We ran B2GP-PLYP-D3(BJ)//ωB97X-D3(BJ) on the O-loss channel forming GeF2⁻ in DEA to gaseous GeOF2 (remark: not checked against measurements) and found that its thermochemical threshold energy at 0 K is 2.22 eV.
We ran r2SCAN+rVV10//rev-vdW-DF2 on the reaction SiH2F2* → SiH2F* + F* on Mo(321) (remark: not checked against measurements) and found that its reaction energy (each species adsorbed separately) is -1.27 eV.
We ran r2SCAN-D4/SMD//B3LYP-D4 with no outer waters on the aqueous conversion of [Ni(C2H3O2)2(H2O)3] (distorted octahedral, triplet, ligand bound by 3 carboxyl O) to [Ni(C2H3O2)2(H2O)4] (octahedral, triplet, ligand bound by 2 carboxyl O) (balanced by liquid water; ligand, in any protonation state: acetate) (remark: not checked against measurements) and found that its standard Gibbs energy change at 25 °C is -0.7 kJ/mol.
When a Zn atom (with a share of the trapped electrons; neighbours O at 1.95, 2.01 and 2.03 Å; nearest metal In at 2.53 Å; 1.66 Å from the defect) at an O vacancy (charge 0; the missing O was bonded to 2 In and 2 Zn; nearest metals Zn at 1.7 Å, In at 2.2 Å, In at 2.6 Å, Zn at 3.0 Å and Ga at 3.1 Å) in a-In–Ga–Zn–O with cation ratio In:Ga:Zn = 1:1:2 is calculated with LAK on r2SCAN geometries (remark: such values missed their lab check; a learned potential made the glass; the sign means little, as η is near 1), the quadrupole coupling C_Q of ⁶⁷Zn is 9.9 MHz and the field-gradient asymmetry η is 0.87.